Crystal	Symmetry	Theory	Magnetization M [μ_B/atom]
FeCoPt	Imm2, no. 44	DFT-PBE	1.61